DFT results

formula  space group  system  theory  remark  result
tantalum (Ta)  Im-3m, cubic  Ru substituting for Ta at a ⟨100⟩ edge dislocation, slip vector ⟨100⟩ on (011), line sense along ⟨011⟩, one defect per 9.3 Å of dislocation length  GGA-PBEsol  -  shortest bond length of Ru at the dislocation core 2.57 Å; net charge of Ru at the dislocation core from Löwdin population analysis 0.16 e; distance of the lowest-energy site from the dislocation core centre 1.3 Å; excess Voronoi cell volume at its preferred segregation site in the solute-free core -9.6 %
an extra Ru atom in amorphous Sc2O3  -  charge +3, mean over cells' lowest sites  r²SCAN  this method missed its lab check; a learned potential made the glass  nearest-neighbor distance of Ru 1.93 Å